r2SCAN meta-GGA run on amorphous InGaZnO4 generated with a cooling rate of 3 K/ps, O atom (bonded to 1 In, 1 Ga and 1 Zn; 3.27 Å from the defect) (the higher in shift of 2 such) at an O vacancy (charge 0; the missing O was bonded to 1 In, 1 Ga and 2 Zn; nearest metals Zn at 1.4 Å, Zn at 1.7 Å, In at 2.3 Å, Ga at 2.7 Å and Ga at 3.1 Å) (remark: not checked against measurements; a learned potential made the glass; includes a lasting rearrangement of the glass; with the core hole its sign may differ) finished: initial-state O 1s core-level binding energy shift relative to the O average in the defect-free film = -0.43 eV, initial-state ΔBE(O 1s) vs. the same atom without the defect = -0.14 eV